{"formula": "N₂O* dissociation to NO* and N* on the Ir(111) surface with 1.9 preadsorbed EtCp ligands per nm²", "case": "slab cell with a surface area of 1.61 nm²", "xc": "r2SCAN+rVV10//rev-vdW-DF2", "remark": "the same calculation in rev-vdW-DF2 missed its lab check on clean surfaces' barriers; the clean surface's cell may differ in width", "ΔETS relative to the clean surface (gas-phase reference for both) [eV]": 0.04}
{"formula": "the reaction Si2Cl6* → SiCl2SiCl3* + Cl* on Si-terminated PtSi(011) (axes b < a < c) precovered with 17.7 Pt per nm²", "case": "1.58 nm² cell", "xc": "RPBE//rev-vdW-DF2", "remark": "it binds differently on the clean surface", "ΔETS relative to the clean surface (gas-phase reference for both) [eV]": -0.26}
{"formula": "H₂O* dissociation to OH* and H* on the Rh(111) surface at a Cp precoverage of 1.9 nm⁻²", "case": "slab cell with a surface area of 1.57 nm²", "xc": "rev-vdW-DF2", "remark": "this method missed its lab check on clean surfaces' barriers; it binds differently on the clean surface; the clean surface's cell may differ in width", "ΔETS relative to the clean surface (gas-phase reference for both) [eV]": -0.08}
{"formula": "CH₃OH* decomposition to CH₃O* and H* on the (0001) face of ruthenium carrying 2.5 acetylacetonate groups per square nanometer", "case": "1.59 nm² cell, acac: acetylacetonate", "xc": "r2SCAN+rVV10//rev-vdW-DF2", "remark": "the same calculation in rev-vdW-DF2 missed its lab check on clean surfaces' barriers; the clean surface's cell may differ in width", "ΔETS relative to the clean surface (gas-phase reference for both) [eV]": -0.10}
{"formula": "reaction Ni(CH2CHCH2)(Cp)* → Ni(cyclo[CCHCHCHCH])(CH2CHCH2)* + H* on Ni/Si-terminated NiSi(111) precovered with 2.6 N(CH3)2 per nm²", "case": "slab cell with a surface area of 1.16 nm²", "xc": "RPBE//rev-vdW-DF2", "remark": "the barrier may be too high, as the path starts above the reactants' lowest state; the layer rearranges into a higher form than its reference, and a lower one may exist; it binds differently on the clean surface", "ΔETS relative to the clean surface (gas-phase reference for both) [eV]": 1.71}
{"formula": "the reaction CH2N* → HCN* + H* on Si-terminated Mo3Si(110) precovered with 17.7 Si per nm²", "case": "1.35 nm² cell", "xc": "optB88-vdW//rev-vdW-DF2", "remark": "the same calculation in rev-vdW-DF2 missed its lab check on clean surfaces' barriers; the surface itself rearranges; the search may have missed a lower arrangement of the layer", "ΔETS relative to the clean surface (gas-phase reference for both) [eV]": 0.11}
{"formula": "the reaction CH3CH2I* → CH2CH2I* + H* on Mo(110) precovered with 10.7 O per nm²", "case": "1.12 nm² cell", "xc": "optB88-vdW//rev-vdW-DF2", "remark": "the same calculation in rev-vdW-DF2 missed its lab check on clean surfaces' barriers; the layer has a lower arrangement that the search missed; the barrier may be too high, as the path starts above the reactants' lowest state; the layer rearranges into a higher form than its reference, and a lower one may exist; the clean surface's value is doubtful; further bonds break past the saddle", "ΔETS relative to the clean surface (gas-phase reference for both) [eV]": 1.33}
{"formula": "reaction Ru(CO)₄* → Ru(CO)₃* + CO* on Ru/Si-terminated CsCl-type RuSi(110) precovered with 14.4 Si per nm²", "case": "slab cell with a surface area of 0.97 nm²", "xc": "optB88-vdW//rev-vdW-DF2", "remark": "the same calculation in rev-vdW-DF2 missed its lab check on clean surfaces' barriers; the clean surface's value is doubtful", "ΔETS relative to the clean surface (gas-phase reference for both) [eV]": 1.13}
{"formula": "SiH₂I₂* → SiHI₂* + H* step on Co/Si-terminated CoSi(100) carrying 3.2 preadsorbed N,N'-dimethylacetamidinate (Me-amd) ligands per nm²", "case": "1.56 nm² cell, Me-amd: N,N'-dimethylacetamidinate", "xc": "optB88-vdW//rev-vdW-DF2", "remark": "the same calculation in rev-vdW-DF2 missed its lab check on clean surfaces' barriers; the layer has a lower arrangement that the search missed; the barrier may be too low, as DFT didn't follow the whole path; it binds differently on the clean surface; the clean surface's cell may differ in width; the clean surface's value is doubtful", "ΔETS relative to the clean surface (gas-phase reference for both) [eV]": 1.86}
{"formula": "the reaction Al(CH3)3* → Al(CH3)2* + CH3* on Al/Sc-terminated Al3Sc(111) precovered with 4.3 N(CH3)2 per nm²", "case": "1.16 nm² cell", "xc": "RPBE//rev-vdW-DF2", "remark": "the saddle has no imaginary mode on a rigid slab; the layer rearranges into a higher form than its reference, and a lower one may exist; the barrier may be too low, as DFT didn't follow the whole path; it binds differently on the clean surface", "ΔETS relative to the clean surface (gas-phase reference for both) [eV]": 2.02}
{"formula": "decomposition of SiH₃Cl* to SiH₂Cl* + H* over silicon-terminated tetragonal WSi₂(112) with preadsorbed tungsten (18.5 atoms/nm²)", "case": "slab cell with a surface area of 1.24 nm²", "xc": "optB88-vdW//rev-vdW-DF2", "remark": "the same calculation in rev-vdW-DF2 missed its lab check on clean surfaces' barriers; the surface itself rearranges; the layer rearranges into a higher form than its reference, and a lower one may exist; the layer is metastable; only an estimate, as no saddle converged; a reactant or product has no intact minimum; the clean surface's value is doubtful; it binds differently on the clean surface", "ΔETS relative to the clean surface (gas-phase reference for both) [eV]": -2.59}
{"formula": "reaction AlH3(N(CH3)3)* → AlH2(N(CH3)3)* + H* on Al/Ni-terminated NiAl(110) precovered with 2.4 dmap per nm²", "case": "1.64 nm² cell, dmap: 1-dimethylamino-2-propoxide", "xc": "rev-vdW-DF2", "remark": "this method missed its lab check on clean surfaces' barriers; the layer has a lower arrangement that the search missed; the clean surface's cell may differ in width", "ΔETS relative to the clean surface (gas-phase reference for both) [eV]": 0.21}